DFT results

Cl1 Cs8 Ga11 (R3̄c) by r²SCAN shifted to the HSE06 gap → n⊥c (λ = 589 nm) 4.56, refractive index nc at 589 nm 3.65
Be2 Cd1 Se3 (Fdd2) by r²SCAN shifted to the HSE06 gap → na(589 nm) 2.56, refractive index n along [010] at λ = 589 nm 2.54, refractive index nc at 589 nm 2.50
I1 In2 O8 Y1 (Cmmm) by r²SCAN shifted to the HSE06 gap → na(589 nm) 2.06, refractive index n along [010] at λ = 589 nm 2.03, refractive index nc at 589 nm 2.07
Bi2 Ga1 In1 O6 (P2₁/c) by r²SCAN shifted to the HSE06 gap with spin–orbit coupling → refractive index n along [010] at λ = 589 nm 2.54, principal index of refraction at λ = 589 nm with vibration direction 4° from c 2.58, refractive index at 589 nm nearly normal to the bc plane 2.60
Cu3 La4 Mo1 O12 (P2₁/m) by r²SCAN shifted to the HSE06 gap → principal index of refraction at λ = 589 nm with vibration direction 3° from c 2.10, refractive index n along [010] at λ = 589 nm 2.12, refractive index at 589 nm nearly normal to the bc plane 2.16
La1 Na3 Np2 Se6 (C2/m) by r²SCAN+rVV10 shifted to the HSE06 gap → n(589 nm, E ⊥ ab) 2.39, refractive index n along [010] at λ = 589 nm 3.21, na(589 nm) 3.21
Tm3CuO6 (P-1) by r²SCAN shifted to the HSE06 gap → 589 nm refractive index along an indicatrix axis inclined at 36° to a 1.99, principal index of refraction at λ = 589 nm with vibration direction 28° from c 2.52, principal refractive index at 589 nm (18° from b) 2.62
F8 Tl5 Y1 (I4̄) by r²SCAN shifted to the HSE06 gap → n⊥c (λ = 589 nm) 2.05, refractive index nc at 589 nm 2.06
Ca6FeN5 (P63/mcm) by r²SCAN shifted to the HSE06 gap → n⊥c (λ = 589 nm) 2.06, refractive index nc at 589 nm 2.38
O5 P1 Te1 Tl1 (P1̄) by r²SCAN shifted to the HSE06 gap → principal index of refraction at λ = 589 nm with vibration direction 19° from c 1.85, 589 nm refractive index along an indicatrix axis inclined at 19° to a 1.96, principal refractive index at 589 nm (46° from b) 2.00
Cl4 Cu1 Ga1 (P4̄2c) by r²SCAN shifted to the HSE06 gap → n⊥c (λ = 589 nm) 1.79, refractive index nc at 589 nm 1.82
Be1 Ce1 La1 N3 (P2₁/m) by r²SCAN shifted to the HSE06 gap → principal index of refraction at λ = 589 nm with vibration direction 36° from c 3.28, 589 nm refractive index along an indicatrix axis inclined at 46° to a 3.41, refractive index n along [010] at λ = 589 nm 3.54
Ag3Sc3HfS8 (C2/m) by r²SCAN shifted to the HSE06 gap → index of refraction at 589 nm almost perpendicular to the ab-plane 2.83, refractive index n along [010] at λ = 589 nm 2.85, 589 nm refractive index along an indicatrix axis inclined at 3° to a 2.96
Br6 Cs1 Pb1 Tl1 (P312) by r²SCAN+rVV10 shifted to the HSE06 gap → n⊥c (λ = 589 nm) 2.05, refractive index nc at 589 nm 2.00
C4H3KN2O2S (P2/c) by r²SCAN+rVV10 shifted to the HSE06 gap → refractive index n along [010] at λ = 589 nm 1.71, 589 nm refractive index along an indicatrix axis inclined at 36° to a 1.96, principal index of refraction at λ = 589 nm with vibration direction 29° from c 2.06
AgZn3InS5 (P1) by r²SCAN shifted to the HSE06 gap → principal refractive index at 589 nm (28° from b) 2.49, principal index of refraction at λ = 589 nm with vibration direction 37° from c 2.49, 589 nm refractive index along an indicatrix axis inclined at 24° to a 2.50
BaSnS3 (C2/c) by r²SCAN+rVV10 shifted to the HSE06 gap → principal index of refraction at λ = 589 nm with vibration direction 34° from c 2.68, 589 nm refractive index along an indicatrix axis inclined at 24° to a 2.89, refractive index n along [010] at λ = 589 nm 3.03
BiGaTeO6 (P-31c) by r²SCAN shifted to the HSE06 gap with spin–orbit coupling → n⊥c (λ = 589 nm) 2.22, refractive index nc at 589 nm 2.25
Mg2 Np1 O8 Pa1 (Cmmm) by r²SCAN shifted to the HSE06 gap → na(589 nm) 2.25, refractive index n along [010] at λ = 589 nm 2.02, refractive index nc at 589 nm 2.34
Ca1 Cu1 O10 Si4 (P4/ncc) by r²SCAN shifted to the HSE06 gap → n⊥c (λ = 589 nm) 1.60, refractive index nc at 589 nm 1.56 [observed: refractive index = 1.635 (Egyptian blue, single crystal, at 589 nm, in the basal plane), refractive index = 1.605 (Egyptian blue, single crystal, at 589 nm, along c)]
Al2 Pb1 S4 (Cccm) by r²SCAN shifted to the HSE06 gap with spin–orbit coupling → na(589 nm) 2.54, refractive index n along [010] at λ = 589 nm 2.72, refractive index nc at 589 nm 2.68
NaFe2Cl6 (C2) by r²SCAN+U+rVV10 shifted to the HSE06 gap → 589 nm refractive index along an indicatrix axis inclined at 4° to a 1.82, refractive index n along [010] at λ = 589 nm 1.88, index of refraction at 589 nm almost perpendicular to the ab-plane 1.90
chalcopyrite MgGeSb₂ by r²SCAN+rVV10 shifted to the HSE06 gap → n⊥c (λ = 589 nm) 3.70, refractive index nc at 589 nm 3.16
H1 I1 Li1 (Immm) by r²SCAN+rVV10 shifted to the HSE06 gap → na(589 nm) 1.75, refractive index n along [010] at λ = 589 nm 1.76, refractive index nc at 589 nm 1.73
Cl8 Co2 Cr1 K1 (R3̄) by r²SCAN+U+rVV10 shifted to the HSE06 gap → n⊥c (λ = 589 nm) 1.93, refractive index nc at 589 nm 1.96
K1 O4 Ru1 Tl1 (P1̄) by r²SCAN+rVV10 shifted to the HSE06 gap → principal index of refraction at λ = 589 nm with vibration direction 22° from c 2.38, principal refractive index at 589 nm (19° from b) 2.67, 589 nm refractive index along an indicatrix axis inclined at 43° to a 2.75
GaPaI6 (C2/m) by r²SCAN+rVV10 shifted to the HSE06 gap → refractive index n along [010] at λ = 589 nm 2.44, principal index of refraction at λ = 589 nm with vibration direction 26° from c 2.83, 589 nm refractive index along an indicatrix axis inclined at 44° to a 2.97
Cd2 F10 H1 P1 (P1̄) by r²SCAN shifted to the HSE06 gap → principal refractive index at 589 nm (39° from b) 1.49, principal index of refraction at λ = 589 nm with vibration direction 30° from c 1.50, 589 nm refractive index along an indicatrix axis inclined at 17° to a 1.53
Br2 Cl4 Cs2 W1 (I4/mmm) by r²SCAN+U+rVV10 shifted to the HSE06 gap → n⊥c (λ = 589 nm) 2.01, refractive index nc at 589 nm 1.99
In2 Li3 O12 P3 (R3̄) by r²SCAN shifted to the HSE06 gap → n⊥c (λ = 589 nm) 1.62, refractive index nc at 589 nm 1.61
As1 Cs4 H1 (C2/c) by r²SCAN+rVV10 shifted to the HSE06 gap → 589 nm refractive index along an indicatrix axis inclined at 9° to a 2.84, index of refraction at 589 nm almost perpendicular to the ab-plane 2.75, refractive index n along [010] at λ = 589 nm 2.75
Na2In2S3 (C2/m) by r²SCAN shifted to the HSE06 gap → refractive index n along [010] at λ = 589 nm 2.41, 589 nm refractive index along an indicatrix axis inclined at 3° to a 2.41, index of refraction at 589 nm almost perpendicular to the ab-plane 2.54